Compound  System  Method  Remark  Position of the filled H Kohn–Sham state relative to the CBM at charge -1 [eV]
H_i in a-In-Hf-O (In:Hf = 5:1)  mean over sites  HISS  a learned potential made the glass; leaves out levels buried in the valence band, so may be too shallow  -2.82